First-principles data

According to PBEsol on HSE06 geometries, a pair made of a fluorine interstitial and magnesium substituting for zinc in InGaZnO$_{4}$ (IGZO) (P2/m) (Ga/Zn row ordering, 0 charge state, spin-1/2, near-C1 symmetry) (remark: a lower, rearranged state exists) has a total spin population on the F atoms of 0.04 electrons, a total spin population on the Ga atoms of -0.01 electrons, a total spin population on the In atoms of 0.00 electrons, a total spin population on the Mg atoms of 0.00 electrons, a total spin population on the O atoms of 0.93 electrons and a total spin population on the Zn atoms of 0.03 electrons.

At the PBEsol (partly with r2SCAN force constants) + T-matrix and Boltzmann transport level, manganese substituting for silicon in 4H-silicon carbide (P6$_{3}$mc) (orientation-averaged, quasicubic silicon position in the 4H lattice, net charge -2, 5 unpaired e⁻, defect conc. 1 x 10^20 cm^-3, free-carrier scattering not included) (remark: the same calculation in r2SCAN missed its lab check on dopants that give free carriers; leaves out scattering by the defect's spin or reorientation) shows a lattice thermal conductivity κ$_{L}$ at room temperature in the mass-only approximation for defect scattering of 284 W/(m K).

According to B3LYP-D4/C-PCM, the transition state in the aqueous cleavage of the Si-O bond of Si(CH3)3-OSi(OH)3 (a cluster model of a silylated oxide or low-k film) by water (helped by acetic acid) (3 further explicit waters, etchant at 1 mol/L, direct path with no adduct; at this point: Si-O forms, Si-O breaks and H transfer) has an interatomic distance r(Si-O) for the bond to the departing group of 1.970 Å, an absolute value of the imaginary frequency of 338 cm⁻¹, an internuclear distance of the nascent Si–O bond of 2.073 Å and a bond angle between the attacking and departing groups of 174 deg.

At the DFT-PBEsol level, Ir_2 cluster on α-cristobalite SiO$_{2}$(101) with 4.9 single silanols per nm² (lowest-energy isomer identified, without surface reaction) (remark: the same calculation in r2SCAN+rVV10 missed its lab check; may include a change of the surface itself; rests on an intact structure that is metastable against reacting with the surface; a cluster changed between flat and heaped in this method; the flat form isn't level) shows an average adatom–adatom binding energy per atom of the cluster, isolated-adatom reference (positive = attractive) of 1.28 eV and an energy to remove one atom from the cluster as an isolated adatom of 2.57 eV.

At the ωB97M-V//PBE0-D3(BJ) level, the gas-phase reaction ZnH(NEt2) → ZnH2 + EtN=CHMe (remark: not checked against measurements) shows a one-step enthalpic barrier at 298 K of 166.4 kJ mol⁻¹, a one-step free-energy barrier, ΔG‡, at T = 298 K and p = 1 bar of 165 kJ mol⁻¹, a one-step free-energy barrier, ΔG‡, at T = 500 K and p = 1 bar of 163 kJ mol⁻¹ and a one-step free-energy barrier, ΔG‡, at T = 700 K and p = 1 bar of 161 kJ mol⁻¹.

According to optB88-vdW//rev-vdW-DF2, BH2 adsorbed on Ir(111) (remark: the same calculation in rev-vdW-DF2 missed its lab check) has a formation energy relative to BH$_{3}$(g) and H$_{2}$(g) of -2.03 eV.

According to r2SCAN+rVV10, tricarbonyl(trimethylenemethane)ruthenium adsorbed on a-HfO$_{2}$ with a surface OH coverage of 6.7 per nm² (cell footprint 1.19 nm²) (remark: one patch of a glass that a learned potential made) has a change in the cell's dipole moment on adsorption (positive if its positive end points outward) of -0.07 e Å, a zero-point correction to the adsorption energy, ΔE$_{ZPE}$ of 0.02 eV and a harmonic entropy change of adsorption, ΔS$_{ads}$(250 °C, 1 bar) of -174 J/(mol K).

At the LAK + Landauer transport level, C at the Σ3 (112)[1-10] symmetric tilt grain boundary (coherent twin) in bcc Mo (interstitial, 8.22 solute atoms per nm²) (remark: the same calculation in r2SCAN missed its lab check on pure metals' clean boundaries) shows a change in specific resistance relative to the clean grain boundary of 0.484 fΩ m², a Sharvin-corrected specific resistance of 1.15 fΩ m², a mean electron reflectivity of 57.0 % and a Landauer conductance per unit area of 0.4952 ×10¹⁵ S/m².